compound & symmetry & system & theory & remark & result & experimental value \\
\hline
Mg3P2 & Pn-3m & (111) facet, 10.4 Å thin film & PET-MAD-S 1.6 (machine-learned potential) & - & surface energy 0.51 J m-2 & - \\
Hf2Y2O7 & C2/m & neutral hafnium vacancy, 33-atom supercell & PBEsol & - & avg. 1NN radial relaxation around the defect (+ outward, − inward) 0.318 Å; max. displacement of host atoms 0.903 Å & - \\
CrTi2N3 & Immm & (010) facet, 6.3 Å thin film & PBE & - & surface energy 1.09 J m-2 & - \\
VTaN2 & Imm2 & - & PBEsol & without LO-TO splitting & ω_max(Γ) 675 cm^-1 & - \\
1T-HfSe2 & - & freestanding sheet, thickness 1 layer & optB88-vdW & - & direction-averaged hole mass mh (harmonic mean) 0.185 mₑ & - \\
SnSiO4 & Cc & - & SevenNet-l3i5 (machine-learned potential) & - & θD from elastic constants 239.1 K & - \\
Cu2MnSnS4 & Fmm2 & - & PBE & - & average volume per atom 20.7 Å³/atom & - \\
Zn2BeS3 & P3m1 & indium-on-zinc substitution (site 2 of 2), dopant: In, 25% & PBEsol & doubtful: the moment doesn't fit the electron count, so bands are partly filled on this k-mesh & total spin magnetic moment of the cell 0.625 μB; largest atomic spin magnetic moment 0.095 μB & - \\
InSb & - & (110) facet, 4.7 Å thin film & TPSS & - & E_vac − E_VBM 4.80 eV & ionisation energy = 4.77 eV (single crystal, (110) face, 300 K, p-type, 5e14 cm-3, photoelectric emission) \\
CaLi2GeO4 & I-42m & (100) facet, 5.1 Å thin film & PBEsol & - & E_vac − E_VBM 6.93 eV & - \\
Al2CS & P3m1 & - & PBEsol & - & conduction-band effective mass 0.37 mₑ & - \\
Hf2Ge & I4/mcm & neutral hafnium vacancy, 24-atom supercell & PBEsol & - & avg. 1NN radial relaxation around the defect (+ outward, − inward) -0.005 Å; max. displacement of host atoms 0.173 Å & - \\